{"compound": "α-quartz SiO2(0001) (9.7 geminal silanols nm⁻²)", "system": "band of the O-H stretch of hydrogen-bonded OH bonded to Hf and Si (one mode per cell) at the reacting site after the step O-H* + HfCl4 → O-HfCl3* + HCl, computational cell 1.4 nm² in area", "method": "rev-vdW-DF2", "remark": "such values missed their lab check in r2SCAN+rVV10; the product may have lower forms", "harmonic wavenumber [cm-1]": 3106}
{"compound": "CH4 adsorbed on the CH3-precovered Si-terminated NiSi2(111) surface (5.2 CH3/nm²)", "system": "slab area 1.15 × 10⁻¹⁴ cm² per cell", "method": "RPBE//rev-vdW-DF2", "remark": "the same calculation in rev-vdW-DF2 missed its lab check on clean surfaces", "adsorption energy (negative if bound) [eV]": 0.04, "change in adsorption energy from the clean surface (positive if weaker) [eV]": -0.01}
{"compound": "clean InSb(110)", "system": "reaction H2O(g) → OH* + H* (dissociative adsorption; OH goes to the In atom and H to the Sb atom) at two bonded surface atoms (bare In and bare Sb), 1.80 nm² cell", "method": "transition-state theory on rev-vdW-DF2//r2SCAN+rVV10", "remark": "r2SCAN+rVV10 missed its lab check on barriers", "log10 of the rate of crossing the barrier in s⁻¹ (from the gas at 1 Torr, per free site, 300 °C)": -4.2, "log10 of the rate of crossing the barrier in s⁻¹ (from the gas at 1 Torr, per free site, 400 °C)": -3.1, "log10 of the rate of crossing the barrier in s⁻¹ (from the gas at 1 Torr, per free site, 500 °C)": -2.3, "log10 of the rate constant of crossing the barrier in s⁻¹ (from the adsorbed state, 300 °C)": 0.9, "log10 of the rate constant of crossing the barrier in s⁻¹ (from the adsorbed state, 400 °C)": 2.6, "log10 of the rate constant of crossing the barrier in s⁻¹ (from the adsorbed state, 500 °C)": 4.0}
{"compound": "the reactant complex of the gas-phase protolysis WBr5 + CH3SH → W(CH3S)Br4 + HBr", "system": "doublet", "method": "ωB97X-D3(BJ)", "W-Br distance (bond that the reaction breaks) [Å]": 2.46, "W-Br Mayer bond order (bond that the reaction breaks)": 1.05, "H-S distance (bond that the reaction breaks) [Å]": 1.34, "H-S Mayer bond order (bond that the reaction breaks)": 0.94, "W-S distance (bond that the reaction forms) [Å]": 2.63, "W-S Mayer bond order (bond that the reaction forms)": 0.56}
{"compound": "SiC (polytype 4H, P63mc) with 7.6×10²⁰ cm⁻³ of Pb impurities at 1.56% occupancy of the C sublattice", "system": "ordered neutral h-site dopants, 4 Si neighbors, undoped-host lattice (r2SCAN), site sym. 3m, w/o SOC", "method": "HSE06 on r2SCAN geometries", "remark": "not checked against measurements; another form is close in energy, and other methods may prefer it; other states lie between the host-like edges", "calculated gap between the doped cell's filled and empty bands (at the sampled k-points) [eV]": 1.731}
{"compound": "the reaction Ti(N(CH3)2)2(Cp)* → Ti(N(CH3)2)2* + (Cp)* on Si/Ti-terminated C54-TiSi2(131) (axes a < b < c)", "method": "rev-vdW-DF2", "remark": "this method missed its lab check", "activation barrier from the adsorbed reactant [eV]": 1.91}
{"compound": "perfect crystal of hcp Ru", "system": "pulled normal to (11-22) at 0 K with the lateral lattice held and no shear, in its smallest cell, which allows no slip", "method": "RPBE", "remark": "not checked against measurements", "ideal tensile strength (the highest normal stress) [GPa]": 42.5}
{"compound": "the reaction HCOOH* → HCO* + OH* on Ir(111) precovered with 2.5 Me-amd per nm²", "system": "1.61 nm² cell, Me-amd: N,N'-dimethylacetamidinate", "method": "harmonic transition-state theory on r2SCAN+rVV10//rev-vdW-DF2", "remark": "the same calculation in rev-vdW-DF2 missed its lab check on clean surfaces' barriers", "log10 of the forward rate constant in s⁻¹ (200 °C)": 8.5, "log10 of the forward rate constant in s⁻¹ (300 °C)": 8.8, "log10 of the forward rate constant in s⁻¹ (400 °C)": 9.0, "log10 of the backward rate constant in s⁻¹ (300 °C, per site at unit coverages)": 9.8}
{"compound": "molybdenum phosphide", "space_group": "P-6m2, hexagonal", "system": "Mg incorporated on the Mo sublattice (MgMo), element-rich limits at μ_i = μ_i(pure element) or where a vacancy formation energy reaches zero, other compounds neglected", "method": "RPBE on r2SCAN geometries", "remark": "not checked against measurements", "solution energy (Mo-rich, Mg from bulk Mg) [eV]": 1.56, "solution energy (P-rich, Mg from bulk Mg) [eV]": 0.30}
{"compound": "hydroxyl-covered (0001) face of alpha-Al2O3 with 15.3 bridged OH groups/nm²", "system": "band of the O-H stretch of hydrogen-bonded OH bonded to two Al and Ru (the higher in wavenumber of 2 such; one mode per cell) at the reacting site after the step O-H* + RuCp2 → O-Ru(C5H5)* + CpH, computational cell 1.4 nm² in area", "method": "r2SCAN+rVV10", "remark": "not checked against measurements; the product may have lower forms", "infrared intensity (per cell, field normal to the surface) [km/mol]": 6.6}
{"compound": "β-Si3N4(0001) surface terminated with 6.0 NH2 and 6.0 NH per nm²", "system": "band of the Si-N stretch of NH2 bonded to Hf and Si (one mode per cell) at the reacting site after the step N-Hf(NH2)(NMe2)2* + NH3 → N-Hf(NH2)2(NMe2)* + HNMe2 (earlier: Hf(NMe2)4 binds at N-H and loses NMe2 as HNMe2, then NH3 replaces the grafted group's NMe2 with NH2, releasing HNMe2), computational cell 1.5 nm² in area", "method": "r2SCAN+rVV10", "remark": "not checked against measurements; the product may have lower forms", "infrared intensity (per cell, field normal to the surface) [km/mol]": 53}
{"compound": "polar o-HfO2 co-doped on the cation sublattice with Sr (6.25%) and W (6.25%)", "system": "zero stress, single Hf28Sr2W2O64 SQS, homogeneous polarization switching via the tetragonal phase", "method": "r2SCAN+rVV10", "remark": "not checked against measurements", "switching barrier [meV per formula unit]": 35.6, "energy of the reversed state relative to the start, with the dopants left in place [meV per formula unit]": -12.4, "spontaneous polarization (half the charge switched along c) [μC/cm²]": 51.8}
{"compound": "dissociative electron capture by gaseous TiCl4(CO) to give TiCl3(CO) + Cl⁻", "method": "CCSD(T)//ωB97X-D3(BJ)", "remark": "not checked against measurements; some of this molecule's thresholds have a large triples correction", "thermochemical threshold energy at 0 K [eV]": -0.08}
{"compound": "4H-silicon carbide", "space_group": "P63mc, hexagonal", "system": "pair made of P incorporated on the C sublattice and P incorporated on the Si sublattice (PC–PSi), C_h–Si_k site pair, total magnetization 0 μ_B (q = +2) and 1 μ_B (q = +1)", "method": "HSE06", "remark": "one charge is never the lowest (negative U); the pair isn't bound at some charges; from an extrapolated curve; such values missed their lab check", "relaxation energy (charge +1, from the geometry of charge +2) [eV]": 0.40, "Huang Rhys factor (charge +1, from the geometry of charge +2)": 8.2}
{"compound": "Al(CH3)3 adsorbed on Al/Sc-terminated Al3Sc(111) precovered with 5.2 I per nm²", "system": "1.16 nm² cell", "method": "rev-vdW-DF2", "net Bader charge on the adsorbate [e]": -0.07, "work function change on adsorption [eV]": 0.10, "highest harmonic wavenumber of the adsorbate [cm-1]": 3013}
{"compound": "amorphous Ga-Zn-O with Ga:Zn = 2:1", "system": "Ga atom (bonded to 4 O; 3.30 Å from the defect) at an O vacancy with one H 3.4 Å away (charge +1; as H on metal; the missing O was bonded to 2 Ga and 1 Zn; the metals nearest to the vacant site are Ga at 1.7 Å, Ga at 2.0 Å, Zn at 2.1 Å, Ga at 3.3 Å and Zn at 3.4 Å)", "method": "r2SCAN", "remark": "not checked against measurements; a learned potential made the glass; without the cell's charged background, about 0.2 eV higher per unit of positive charge; with the core hole its sign may differ", "initial-state Ga 1s binding-energy shift (relative to its element's mean in the defect-free film) [eV]": 0.43, "initial-state Ga 1s binding-energy shift (relative to the same atom without the defect) [eV]": 0.65}
{"compound": "cobalt", "space_group": "P63/mmc, hexagonal", "system": "step along [-12-10] on the (10-10) surface, one-layer step derived from non-reconstructed vicinal (40-41), 15.8 Å terraces capped by a narrowly spaced plane pair, energetically preferred edge termination at the PBEsol level, its lowest-coordination site being Co with 8 nearest neighbors", "method": "r2SCAN+rVV10 on rescaled PBEsol geometries", "remark": "such dipoles came out smaller than the few measured ones", "step dipole moment per period (positive if it lowers the work function) [D]": -0.014}
{"compound": "amorphous Ga-Zn-O with Ga:Zn = 1:2", "system": "O atom (bonded to 1 Ga and 3 Zn; 3.86 Å from the defect) at an O vacancy holding one H (charge +1; as H on metal; the missing O was bonded to 2 Ga and 1 Zn; nearest metals Zn at 1.9 Å, Ga at 2.0 Å, Ga at 2.4 Å, Zn at 3.2 Å and Ga at 3.3 Å)", "method": "LAK on r2SCAN geometries", "remark": "such values missed their lab check; a learned potential made the glass", "quadrupole coupling C_Q of ¹⁷O [MHz]": -1.98}
{"compound": "SiH4* → SiH3* + H* on Ni/Si-terminated NiSi(111) with 2.6 preadsorbed PF3 per nm²", "system": "slab area 1.16 × 10⁻¹⁴ cm² per cell", "method": "harmonic transition-state theory on RPBE//rev-vdW-DF2", "remark": "the reactant is unbound in this method, so this means little", "log10 of the forward rate constant in s⁻¹ (200 °C)": 8.9, "log10 of the forward rate constant in s⁻¹ (300 °C)": 9.3, "log10 of the forward rate constant in s⁻¹ (400 °C)": 9.7}
{"compound": "interstitial H near the pseudomorphic In0.5Ga0.5P/GaAs(001) interface", "system": "distance 0.4 Å into GaAs from interface 1, bonding: 1 P at q = +1, 1 Ga at q = -1", "method": "HSE06", "remark": "one site in one model; a metastable level; this method missed its lab check; includes rebonding", "vertical level above valence band of GaAs (charge +1 to 0) [eV]": 1.55, "relaxation energy after the vertical transition (charge +1 to 0) [eV]": 0.36, "vertical level above valence band of GaAs (charge 0 to +1) [eV]": 0.46, "relaxation energy after the vertical transition (charge 0 to +1) [eV]": 0.73, "mass-weighted displacement ΔQ between the charge states (+1/0) [amu^½ Å]": 6.4}
{"compound": "amorphous In-Ga oxide (In:Ga = 2:1)", "system": "O atom (bonded to 3 In and 1 Ga; 3.39 Å from the defect) at an O vacancy holding one H (charge +1; as H on metal; the missing O was bonded to 1 In and 2 Ga; nearest metals In at 1.6 Å, Ga at 1.9 Å, Ga at 3.2 Å, In at 3.2 Å and Ga at 3.3 Å)", "method": "r2SCAN", "remark": "such values missed their lab check; a learned potential made the glass; includes a lasting rearrangement of the glass", "quadrupole coupling C_Q of ¹⁷O [MHz]": 2.24, "field-gradient asymmetry η": 0.52}
{"compound": "Zr3Al", "space_group": "Pm-3m, cubic", "system": "pair made of N at an interstitial site and the Al vacancy (N_i–V_Al)", "method": "RPBE + defect scattering theory", "remark": "not checked against measurements; probably only metastable against splitting into two defects", "residual resistivity in the dilute limit [μΩ cm per at.%]": 18.2}
{"compound": "a-SiOC (9 at.% C, H-free, Si42C10O64 supercell)", "system": "reaction Si-C + CH3OH → Si-OCH3 + H-C of one molecule with one Si-C bond, at a representative 1.93 Å Si–C bond, with the attacked Si coordinated by 2 O and 2 C, and the leaving C by 4 Si at 109°, 113° and 117° to that bond", "method": "rev-vdW-DF2 on r2SCAN+rVV10 geometries", "remark": "the same calculation in r2SCAN+rVV10 missed its lab check on reaction energies; the glass is a bond-switching model; other bonds change too", "reaction energy (from the free gas and the empty glass, negative if favourable) [eV]": -0.16}
{"compound": "the second transition state in the aqueous cleavage of the In-O bond of In(OH)F(H2O)-OIn(OH)2(H2O) (a cluster model of In2O3) by HF2⁻", "system": "3 further explicit waters, etchant at 1 mol/L, a path on which the metal first binds the new group; at this point: In-F forms", "method": "B3LYP-D4/C-PCM", "In-O distance (bond to the leaving group) [Å]": 2.159, "magnitude of the imaginary frequency [cm-1]": 103, "In-F distance (forming bond) [Å]": 2.854, "angle between the forming bond and the bond to the leaving group [degrees]": 98}
{"compound": "copper", "space_group": "Fm-3m, cubic", "system": "under uniaxial strain perpendicular to (100), in-plane lattice parameters fixed", "method": "r2SCAN", "remark": "past the first instability in r2SCAN", "stiffness of the softest long-wavelength acoustic wave (at 15% tensile strain) [GPa]": -1.5}
{"compound": "C on Si's site near the interface of SiO2 on Si(001) (model 3)", "system": "located in Si, interface 1 at a distance of 3.6 Å", "method": "HISS", "remark": "one site in one model; shallow levels aren't counted", "stable charge across the gap of Si [e]": 0.00}
{"compound": "polar orthorhombic (Pca21) HfO2 with Mg on 6.25% of the cation sites and compensating vacancies on 3.12% of the O sites", "system": "(001) film at -2% biaxial strain, one quasi-random Hf30Mg2O62 cell, lowest unconstrained path found for polarization reversal in 32 formula units", "method": "r2SCAN", "remark": "not checked against measurements", "switching barrier [meV per formula unit]": 39.1}
{"compound": "Sb on Ru's site in amorphous Ru37Ta37N26", "system": "mean over sites", "method": "PBEsol on r2SCAN geometries", "remark": "not checked against measurements; a learned potential made the glass; only 2 sites gave a value", "substitution energy (against bulk Sb and bulk Ru) [eV]": 0.35}
{"compound": "near-interface interstitial H atom in the Al2O3-on-Al0.25Ga0.75N(0001) stack", "system": "5.0 Å into the Al0.25Ga0.75N from interface 2, the N face, (000-1), of Al0.25Ga0.75N against Al2O3, bonded to 1 N at charge +1, bonded to 1 Al + 2 Ga at charge -1", "method": "HISS", "remark": "one site in one model; the same calculation in HSE06 missed its lab check", "effective correlation energy U (charge 0) [eV]": -1.99}
{"compound": "(100) TiO2/HfO2 SL (anatase)", "system": "3 then 1 cation planes, stress-free relaxation, s.g. P21/m, axes from the ideal anatase lattice", "method": "LDA", "remark": "not checked against measurements", "lattice constant a [Å]": 3.780, "lattice constant b [Å]": 3.794, "lattice constant c [Å]": 9.788, "volume per formula unit [Å³]": 35.09, "largest deviation of a cell angle from 90° [degrees]": 0.9}
{"compound": "Ta4N5", "space_group": "I4/m, tetragonal", "system": "Ti at an interstitial site (Ti_i)", "method": "r2SCAN", "Bader charge of Ti [e]": 1.68, "magnetic moment of Ti [μB]": 0, "relaxation volume [Å³]": 4.8, "shortest Ti-N distance [Å]": 2.15}
{"compound": "fivefold site on the (100) surface of ScF3", "system": "ligand transfer F* + HCl → Cl* + HF, which hands Cl to a top Sc atom (originally bonded to 5 F), periodic surface cell, 1.62 nm² in area", "method": "RPBE//r2SCAN+rVV10", "remark": "not checked against measurements", "energy of the most strongly bound state found (relative to the separated reactants) [eV]": -0.47, "reaction energy (from the most strongly bound state found to the separated products) [eV]": 0.80}